{"compound": "H:Si(111) surface", "system": "reaction SiHCl3(g) + H* → SiHCl2* + HCl(g) (exchange with a surface group; the two bonds swap partners) at a surface Si atom, cell area 1.15 nm²", "method": "HSE06-D3(BJ)//r²SCAN+rVV10 with a CCSD(T) cluster correction", "remark": "not checked against measurements", "E_ads before reaction (negative = bound) [eV]": -0.33, "energy of reaction ΔE_r (reactants and products both separated) [eV]": 0.48, "ΔE (separated reactants → adsorbed products, before desorption) [eV]": 0.28, "E_des of the gas-phase product [eV]": 0.20}
{"compound": "α-cristobalite SiO2(101) with 4.9 single silanols per nm²", "system": "reaction Hf-O-H* + SiH(NMe2)3 → Hf-O-SiH(NMe2)2* + HNMe2 (next cycle's ligand exchange; following O-H* + HfCl4 → O-HfCl3* + HCl and then O-HfCl3* + H2O → O-HfCl2(OH)* + HCl and then O-HfCl2(OH)* + H2O → O-HfCl(OH)2* + HCl and then O-HfCl(OH)2* + H2O → O-Hf(OH)3* + HCl; the grafted Hf is bonded to one O and one OH of the surface), 1.63 nm² cell", "method": "HSE06-D3(BJ)//r²SCAN+rVV10", "remark": "not checked against measurements", "reactant adsorption energy (negative if bound) [eV]": -1.17, "E_rxn (separated products vs. separated reactants) [eV]": -1.13, "E(separated products, best site found) − E(separated reactants) [eV]": -1.38, "reaction energy ΔE, separated reactants → adsorbed products (before desorption) [eV]": -1.64, "desorption energy of the gas-phase product [eV]": 0.50}